Simulation summary

Task: estimate the HSE06 on r²SCAN geometries result for an O atom (bonded to 2 In, 1 Ga and 1 Zn; 2.74 Å from the defect) at interstitial H (charge -1; as H on metal; nearest metals In at 1.9 Å, In at 1.9 Å, Ga at 2.8 Å, Ga at 2.8 Å and Zn at 3.2 Å) in amorphous InGaZnO$_{4}$ (a-InGaZnO$_{4}$) (remark: such values missed their lab check; a learned potential made the glass; usually not the lowest form at this charge; includes a lasting rearrangement of the glass).
Answer: quadrupole coupling C_Q of ¹⁷O -2.41 MHz